hybrid DFT (HSE06) predicts that MgZnSiGeP4 [I-4] (remark: doubtful) has an electron band mass of 0.56 mₑ.

OFR2 predicts that Rb4KH5 [R-3m] (remark: doubtful) has an electron band mass of 0.51 mₑ.

SCAN+rVV10 predicts that Cs2Rb2K4PdPt3Te8 [No. 1] (remark: doubtful) has an electron band mass of 0.51 mₑ.

HSE12s predicts that a 2D sheet of RhClI2 [No. 12] (1-layer slab) (remark: doubtful) has an electron band mass of 1.90 mₑ.

hybrid DFT (HSE06) predicts that ordered NaNbSe1.5S0.5 [No. 156] has an electron band mass of 0.54 mₑ.

r2SCAN+rVV10 gives KTaN2 [No. 122] an electron band mass of 0.62 mₑ.

DFT-PBEsol gives Cu2La2O2SSe [P4mm] an electron band mass of 0.59 mₑ.

PBEsol+D3 predicts that Ba2In3GaO8 [R-3m] has an electron band mass of 0.28 mₑ.

HSE06+D3 predicts that a 2D sheet of Nb2Mo2O11 [No. 166] (1-layer slab) has an electron band mass of 0.56 mₑ.

rVV10 predicts that a 2D sheet of CaOCl [No. 12] (3L) (remark: doubtful) has an electron band mass of 0.87 mₑ.

DFT (r2SCAN) predicts that YScTa2O8 [P2] (remark: doubtful) has an electron band mass of 1.88 mₑ.

MGGAC predicts that ordered Ba0.75Sr0.25PdTe [No. 5] (remark: doubtful) has an electron band mass of 1.16 mₑ.